Computed values

isolated system of one neutral phosphorus atom and one neutral chromium atom, lowest electronic state found, unrestricted calculation
functional: scalar-relativistic r2SCAN
⟨S**2⟩ at r = 1.8 Å: 4.24
⟨S**2⟩ at r = 2 Å: 4.77

isolated system of one neutral titanium atom and one neutral selenium atom, lowest electronic state found, unrestricted calculation
functional: scalar-relativistic r2SCAN
⟨S**2⟩ at r = 0.6 Å: 0.00
⟨S**2⟩ at r = 0.7 Å: 0.00
⟨S**2⟩ at r = 0.8 Å: 0.00
⟨S**2⟩ at r = 0.9 Å: 0.00
⟨S**2⟩ at r = 1 Å: 2.00
⟨S**2⟩ at r = 1.1 Å: 6.01

isolated system of one neutral sulfur atom and one neutral copper atom, lowest electronic state found, unrestricted calculation
functional: scalar-relativistic r2SCAN
⟨S**2⟩ at r = 1.8 Å: 0.76

isolated system of one neutral hydrogen atom and one neutral argon atom, lowest electronic state found, unrestricted calculation
functional: scalar-relativistic r2SCAN
⟨S**2⟩ at r = 1.2 Å: 0.75
⟨S**2⟩ at r = 1.3 Å: 0.75
⟨S**2⟩ at r = 1.4 Å: 0.75
⟨S**2⟩ at r = 1.5 Å: 0.75
⟨S**2⟩ at r = 1.6 Å: 0.75
⟨S**2⟩ at r = 1.8 Å: 0.75

isolated system of one neutral manganese atom and one neutral barium atom, lowest electronic state found, unrestricted calculation
functional: scalar-relativistic r2SCAN
⟨S**2⟩ at r = 0.7 Å: 0.76
⟨S**2⟩ at r = 0.8 Å: 0.76
⟨S**2⟩ at r = 0.9 Å: 0.75
⟨S**2⟩ at r = 1 Å: 0.75
⟨S**2⟩ at r = 1.1 Å: 0.76
⟨S**2⟩ at r = 1.2 Å: 0.75

isolated system of one neutral tellurium atom and one neutral xenon atom, lowest electronic state found, unrestricted calculation
functional: scalar-relativistic r2SCAN
⟨S**2⟩ at r = 0.35 Å: 0.00
⟨S**2⟩ at r = 0.4 Å: 1.42
⟨S**2⟩ at r = 0.45 Å: 0.00
⟨S**2⟩ at r = 0.5 Å: 0.00
⟨S**2⟩ at r = 0.6 Å: 1.00
⟨S**2⟩ at r = 0.7 Å: 2.01

an isolated pair of neutral Br and Ag atoms, lowest electronic state found, spin-unrestricted
functional: scalar-relativistic r2SCAN
⟨S**2⟩ at r = 0.3 Å: 0.00
⟨S**2⟩ at r = 0.35 Å: 2.00
⟨S**2⟩ at r = 0.4 Å: 1.00
⟨S**2⟩ at r = 0.45 Å: 2.00
⟨S**2⟩ at r = 0.5 Å: 2.00
⟨S**2⟩ at r = 0.6 Å: 2.00

isolated system of one neutral oxygen atom and one neutral xenon atom, lowest electronic state found, unrestricted calculation
functional: scalar-relativistic r2SCAN
⟨S**2⟩ at r = 0.5 Å: 0.00
⟨S**2⟩ at r = 0.6 Å: 0.19
⟨S**2⟩ at r = 0.7 Å: 0.00
⟨S**2⟩ at r = 0.8 Å: 0.00
⟨S**2⟩ at r = 0.9 Å: 0.00
⟨S**2⟩ at r = 1 Å: 0.00

isolated system of one neutral manganese atom and one neutral bismuth atom, lowest electronic state found, unrestricted calculation
functional: scalar-relativistic r2SCAN
⟨S**2⟩ at r = 1.4 Å: 12.01
⟨S**2⟩ at r = 1.5 Å: 12.01
⟨S**2⟩ at r = 1.6 Å: 12.02
⟨S**2⟩ at r = 1.8 Å: 6.41
⟨S**2⟩ at r = 2 Å: 6.63
⟨S**2⟩ at r = 2.2 Å: 6.84

isolated system of one neutral manganese atom and one neutral selenium atom, lowest electronic state found, unrestricted calculation
functional: scalar-relativistic r2SCAN
⟨S**2⟩ at r = 2 Å: 8.85

isolated system of one neutral lutetium atom and one neutral tungsten atom, lowest electronic state found, unrestricted calculation
functional: scalar-relativistic r2SCAN
⟨S**2⟩ at r = 0.4 Å: 0.76
⟨S**2⟩ at r = 0.45 Å: 8.76
⟨S**2⟩ at r = 0.5 Å: 0.75
⟨S**2⟩ at r = 0.6 Å: 0.76
⟨S**2⟩ at r = 0.7 Å: 0.75
⟨S**2⟩ at r = 0.8 Å: 0.75

isolated system of one neutral nickel atom and one neutral lanthanum atom, lowest electronic state found, unrestricted calculation
functional: scalar-relativistic r2SCAN
⟨S**2⟩ at r = 0.3 Å: 0.75
⟨S**2⟩ at r = 0.35 Å: 0.75
⟨S**2⟩ at r = 0.4 Å: 0.75
⟨S**2⟩ at r = 0.45 Å: 3.76
⟨S**2⟩ at r = 0.5 Å: 8.75
⟨S**2⟩ at r = 0.6 Å: 3.76

isolated system of one neutral beryllium atom and one neutral calcium atom, lowest electronic state found, unrestricted calculation
functional: scalar-relativistic r2SCAN
⟨S**2⟩ at r = 0.3 Å: 2.00
⟨S**2⟩ at r = 0.35 Å: 0.00
⟨S**2⟩ at r = 0.4 Å: 0.00
⟨S**2⟩ at r = 0.45 Å: 2.00
⟨S**2⟩ at r = 0.5 Å: 2.01
⟨S**2⟩ at r = 0.6 Å: 2.01

isolated system of one neutral argon atom and one neutral selenium atom, lowest electronic state found, unrestricted calculation
functional: scalar-relativistic r2SCAN
⟨S**2⟩ at r = 1.1 Å: 0.00
⟨S**2⟩ at r = 1.2 Å: 0.00
⟨S**2⟩ at r = 1.3 Å: 0.00
⟨S**2⟩ at r = 1.4 Å: 0.00
⟨S**2⟩ at r = 1.5 Å: 0.00
⟨S**2⟩ at r = 1.6 Å: 0.00

isolated system of one neutral tellurium atom and one neutral rhenium atom, lowest electronic state found, unrestricted calculation
functional: scalar-relativistic r2SCAN
⟨S**2⟩ at r = 0.9 Å: 0.76
⟨S**2⟩ at r = 1 Å: 0.76
⟨S**2⟩ at r = 1.1 Å: 0.76
⟨S**2⟩ at r = 1.2 Å: 0.76
⟨S**2⟩ at r = 1.3 Å: 0.75
⟨S**2⟩ at r = 1.4 Å: 0.75

isolated system of one neutral bromine atom and one neutral tellurium atom, lowest electronic state found, unrestricted calculation
functional: scalar-relativistic r2SCAN
⟨S**2⟩ at r = 0.3 Å: 3.77
⟨S**2⟩ at r = 0.35 Å: 3.76
⟨S**2⟩ at r = 0.4 Å: 3.75
⟨S**2⟩ at r = 0.45 Å: 3.75
⟨S**2⟩ at r = 0.5 Å: 8.76
⟨S**2⟩ at r = 0.6 Å: 8.76

an isolated pair of neutral Nb atoms, lowest electronic state found, spin-unrestricted
functional: scalar-relativistic r2SCAN
⟨S**2⟩ at r = 1.3 Å: 0.00
⟨S**2⟩ at r = 1.4 Å: 0.00
⟨S**2⟩ at r = 1.5 Å: 0.00
⟨S**2⟩ at r = 1.6 Å: 0.00
⟨S**2⟩ at r = 1.8 Å: 2.00
⟨S**2⟩ at r = 2 Å: 1.19

isolated system of one neutral technetium atom and one neutral barium atom, lowest electronic state found, unrestricted calculation
functional: scalar-relativistic r2SCAN
⟨S**2⟩ at r = 0.8 Å: 0.76
⟨S**2⟩ at r = 0.9 Å: 0.75
⟨S**2⟩ at r = 1 Å: 0.75
⟨S**2⟩ at r = 1.1 Å: 0.75
⟨S**2⟩ at r = 1.2 Å: 0.76
⟨S**2⟩ at r = 1.3 Å: 0.75

isolated system of one neutral rubidium atom and one neutral palladium atom, lowest electronic state found, unrestricted calculation
functional: scalar-relativistic r2SCAN
⟨S**2⟩ at r = 0.3 Å: 0.75
⟨S**2⟩ at r = 0.35 Å: 0.75
⟨S**2⟩ at r = 0.4 Å: 1.76
⟨S**2⟩ at r = 0.45 Å: 3.75
⟨S**2⟩ at r = 0.5 Å: 0.77
⟨S**2⟩ at r = 0.6 Å: 0.75

isolated system of one neutral carbon atom and one neutral zinc atom, lowest electronic state found, unrestricted calculation
functional: scalar-relativistic r2SCAN
⟨S**2⟩ at r = 1.5 Å: 2.15
⟨S**2⟩ at r = 1.6 Å: 2.20
⟨S**2⟩ at r = 1.8 Å: 2.24

isolated system of one neutral beryllium atom and one neutral bromine atom, lowest electronic state found, unrestricted calculation
functional: scalar-relativistic r2SCAN
⟨S**2⟩ at r = 0.8 Å: 0.75
⟨S**2⟩ at r = 0.9 Å: 0.75
⟨S**2⟩ at r = 1 Å: 0.75
⟨S**2⟩ at r = 1.1 Å: 0.75
⟨S**2⟩ at r = 1.2 Å: 0.75
⟨S**2⟩ at r = 1.3 Å: 0.75

isolated system of one neutral fluorine atom and one neutral yttrium atom, lowest electronic state found, unrestricted calculation
functional: scalar-relativistic r2SCAN
⟨S**2⟩ at r = 1.6 Å: 0.00

isolated system of one neutral helium atom and one neutral calcium atom, lowest electronic state found, unrestricted calculation
functional: scalar-relativistic r2SCAN
⟨S**2⟩ at r = 3.25 Å: 0.00
⟨S**2⟩ at r = 3.5 Å: 0.00
⟨S**2⟩ at r = 3.75 Å: 0.00

isolated system of one neutral aluminum atom and one neutral titanium atom, lowest electronic state found, unrestricted calculation
functional: scalar-relativistic r2SCAN
⟨S**2⟩ at r = 1.6 Å: 0.77
⟨S**2⟩ at r = 1.8 Å: 8.76
⟨S**2⟩ at r = 2 Å: 8.76
⟨S**2⟩ at r = 2.2 Å: 8.75

isolated system of one neutral beryllium atom and one neutral thallium atom, lowest electronic state found, unrestricted calculation
functional: scalar-relativistic r2SCAN
⟨S**2⟩ at r = 0.45 Å: 0.76
⟨S**2⟩ at r = 0.5 Å: 0.76
⟨S**2⟩ at r = 0.6 Å: 0.76
⟨S**2⟩ at r = 0.7 Å: 3.76
⟨S**2⟩ at r = 0.8 Å: 3.76
⟨S**2⟩ at r = 0.9 Å: 3.76

isolated system of one neutral aluminum atom and one neutral chromium atom, lowest electronic state found, unrestricted calculation
functional: scalar-relativistic r2SCAN
⟨S**2⟩ at r = 1 Å: 3.79
⟨S**2⟩ at r = 1.1 Å: 3.79
⟨S**2⟩ at r = 1.2 Å: 3.81
⟨S**2⟩ at r = 1.3 Å: 3.87
⟨S**2⟩ at r = 1.4 Å: 3.99
⟨S**2⟩ at r = 1.5 Å: 4.12

isolated system of one neutral calcium atom and one neutral hafnium atom, lowest electronic state found, unrestricted calculation
functional: scalar-relativistic r2SCAN
⟨S**2⟩ at r = 1.3 Å: 6.01
⟨S**2⟩ at r = 1.4 Å: 6.02
⟨S**2⟩ at r = 1.5 Å: 6.02
⟨S**2⟩ at r = 1.6 Å: 6.02
⟨S**2⟩ at r = 1.8 Å: 6.02
⟨S**2⟩ at r = 2 Å: 6.03

isolated system of one neutral niobium atom and one neutral mercury atom, lowest electronic state found, unrestricted calculation
functional: scalar-relativistic r2SCAN
⟨S**2⟩ at r = 0.8 Å: 3.77
⟨S**2⟩ at r = 0.9 Å: 8.76
⟨S**2⟩ at r = 1 Å: 8.76
⟨S**2⟩ at r = 1.1 Å: 8.76
⟨S**2⟩ at r = 1.2 Å: 8.76
⟨S**2⟩ at r = 1.3 Å: 8.76

an isolated pair of neutral Se and Pd atoms, lowest electronic state found, spin-unrestricted
functional: scalar-relativistic r2SCAN
⟨S**2⟩ at r = 1.4 Å: 2.01
⟨S**2⟩ at r = 1.5 Å: 2.01
⟨S**2⟩ at r = 1.6 Å: 2.01
⟨S**2⟩ at r = 1.8 Å: 2.01
⟨S**2⟩ at r = 2 Å: 2.01

isolated system of one neutral silicon atom and one neutral nickel atom, lowest electronic state found, unrestricted calculation
functional: scalar-relativistic r2SCAN
⟨S**2⟩ at r = 1.8 Å: 0.00

an isolated pair of neutral P and Sb atoms, lowest electronic state found, spin-unrestricted
functional: scalar-relativistic r2SCAN
remark: the basis may hold a barely bound electron too tightly
⟨S**2⟩ at r = 0.4 Å: 2.02

an isolated pair of neutral Mg and Zn atoms, lowest electronic state found, spin-unrestricted
functional: scalar-relativistic r2SCAN
⟨S**2⟩ at r = 1.1 Å: 2.01
⟨S**2⟩ at r = 1.2 Å: 2.01
⟨S**2⟩ at r = 1.3 Å: 2.01
⟨S**2⟩ at r = 1.4 Å: 2.01
⟨S**2⟩ at r = 1.5 Å: 2.01
⟨S**2⟩ at r = 1.6 Å: 2.01